compound & space group & theory & result & lab value \\
\hline
hexagonal dysprosium(III) oxide & - & r2SCAN & density 9.21 g/cm³; energy above competing phases 44 meV/atom & Dy2O3 (Ia-3): density = 8 g/cm³ \\
(NO)(B2F7) & P1, triclinic & r²SCAN+rVV10 & energy above competing phases -11 meV/atom & - \\